Simulation summary

- the aqueous cleavage of the Si-N bond of Si(NHSiH3)2F-NHSiH3 (a cluster model of silicon nitride) by water (helped by H3PO4), 3 further explicit waters, etchant at 1 mol/L, associative path: ωB97M-V/SMD//B3LYP-D4 (remark: this method missed its lab check) electronic energy of the fourth transition state relative to the separated reactants (Si-O forms) -52.8 kJ/mol, electronic energy of the adduct formed as the fourth intermediate, taking the reactants at infinite separation as zero -87.6 kJ mol⁻¹, electronic energy of the fifth transition state relative to the separated reactants (H transfer) -76.8 kJ/mol, electronic energy of adduct intermediate I5 measured from the separated-reactant limit -98.5 kJ mol⁻¹, electronic energy of the sixth transition state relative to the separated reactants (Si-O breaks and H transfer) -48.4 kJ/mol, electronic energy of the sixth intermediate relative to the separated reactants (adduct) -71.6 kJ/mol
- reaction of H$_{2}$SO$_{4}$ with SiF$_{3}$–OSi(OH)$_{3}$ (model compound for SiO$_{2}$) that cleaves the Si–O linkage in aqueous solution, 3 further explicit waters, etchant at 1 mol/L, its parts already together, associative path: ωB97M-V/SMD//B3LYP-D4 (remark: this method missed its lab check) E$_{el}$(TS4, Si–O cleavage) − E$_{el}$(separated reactants) -19.8 kJ mol⁻¹, electronic energy of the exit-channel complex relative to the separated-reactant asymptote -38.1 kJ mol⁻¹